Task: estimate the r²SCAN result for a F interstitial defect (F_i) in niobium mononitride (P-6m2) (ground-state configuration, F adjacent to 3 Nb and 6 N, for HF reacting to give dissolved F and free H2) (remark: not checked against measurements).
Answer: solution energy E_sol excluding zero-point energy 3.24 eV and ZPE-corrected solution energy 3.24 eV

Q: What does PBEsol on r2SCAN geometries give for an Ir dopant on an Al site (IrAl) in purple gold (Fm-3m) (element-rich limits at μ_i = μ_i(pure element) or where a vacancy formation energy reaches zero, other compounds neglected) (remark: not checked against measurements)?
A: The dissolution energy of Ir from bulk Ir (Au-rich) is 1.03 eV and the dissolution energy of Ir from bulk Ir (Al-rich) is 1.70 eV.

Task: estimate the PBEsol on r2SCAN geometries result for an Au dopant on a Ni site (AuNi) in Ni2Al3 (P-3m1) (remark: not checked against measurements).
Answer: solution energy of Au relative to bulk Au and bulk Ni 0.68 eV

Q: What does r²SCAN give for a Ca dopant on a Si site (CaSi) in niobium disilicide (P6222) (remark: not checked against measurements)?
A: The solution energy of Ca relative to bulk Ca and bulk Si is 3.36 eV.

Task: estimate the PBEsol on r2SCAN geometries result for a Si dopant on an Al site (SiAl) in Mo3Al (Pm-3n) (remark: not checked against measurements).
Answer: solution energy of Si relative to bulk Si and bulk Al -0.53 eV

Task: estimate the PBEsol on r2SCAN geometries result for a Ta dopant on a Zr site (TaZr) in zirconium disilicide (Cmcm) (element-rich limits at μ_i = μ_i(pure element) or where a vacancy formation energy reaches zero, other compounds neglected) (remark: not checked against measurements).
Answer: dissolution energy of Ta from bulk Ta (Zr-rich) 1.28 eV and dissolution energy of Ta from bulk Ta (Si-rich) -1.00 eV

Q: What does RPBE on r2SCAN geometries give for interstitially incorporated Sb in amorphous NbN (inserted into the largest voids, then relaxed, average over sites) (remark: not checked against measurements; a learned potential made the glass; an estimate, as the glass settled further at some sites; the glass settled further at some sites)?
A: The E_sol (ref. bulk Sb) is 1.81 eV.

Q: What does r²SCAN give for an extra Ag atom in amorphous Ni60Nb40 (relaxed from the largest voids, mean over sites) (remark: not checked against measurements; a learned potential made the glass)?
A: The E_sol (ref. bulk Ag) is 1.45 eV.

Q: What does PBEsol on r2SCAN geometries give for an Y dopant on a Zr site (YZr) in zirconium monocarbide (Fm-3m) (remark: not checked against measurements)?
A: The solution energy of Y relative to bulk Y and bulk Zr is 1.82 eV.

Task: estimate the r²SCAN result for In on Ti's site in TiN (Fm-3m) (rich limits set by the pure elements or spontaneous vacancies, ignoring other compounds) (remark: not checked against measurements).
Answer: dissolution energy of In from bulk In (Ti-rich) 5.10 eV and dissolution energy of In from bulk In (N-rich) 2.88 eV

Task: estimate the optB86b-vdW on r2SCAN geometries result for a Zn dopant on a N site (Zn_N) in divanadium nitride (P-31m) (most favorable crystallographically distinct site, rich conditions limited only by the pure elements or spontaneous vacancies, no other intermetallics or compounds included) (remark: not checked against measurements).
Answer: dissolution energy of Zn from bulk Zn (V-rich) 3.90 eV and dissolution energy of Zn from bulk Zn (N-rich) 7.19 eV

Task: estimate the r²SCAN result for interstitially incorporated Rh in amorphous ZrSiO4 (net charge -1, Fermi energy at midgap, cell average over ground-state sites) (remark: not checked against measurements; a learned potential made the glass).
Answer: E_sol (ref. bulk Rh) 3.50 eV and formation energy with μ_Rh set to the energy of an isolated Rh atom -1.90 eV

Task: estimate the PBEsol on r2SCAN geometries result for a Zn dopant on a N site (Zn_N) in vanadium mononitride (P-6m2) (element-rich limits at μ_i = μ_i(pure element) or where a vacancy formation energy reaches zero, other compounds neglected) (remark: not checked against measurements; a structure wasn't relaxed in its final electronic state).
Answer: dissolution energy of Zn from bulk Zn (V-rich) 6.68 eV and dissolution energy of Zn from bulk Zn (N-rich) 9.44 eV

Q: What does optB86b-vdW on r2SCAN geometries give for a Ti interstitial defect (Ti_i) in vanadium aluminium carbide (P63/mmc) (remark: not checked against measurements; it pushes an atom of V off its site)?
A: The dissolution energy of Ti, referenced to bulk Ti is 3.47 eV.

Task: estimate the r²SCAN result for a Sb dopant on an Al site (SbAl) in copper dialuminide (I4/mcm) (remark: not checked against measurements).
Answer: solution energy of Sb relative to bulk Sb and bulk Al 0.96 eV

Q: What does r²SCAN give for interstitially incorporated Ag in amorphous Si3N4 (net charge -1, Fermi energy at midgap, cell average over ground-state sites) (remark: not checked against measurements; a learned potential made the glass; the guest binds to a flaw of the glass in some cells)?
A: The E_sol (ref. bulk Ag) is 1.95 eV and the formation energy with μ_Ag set to the energy of an isolated Ag atom is -0.92 eV.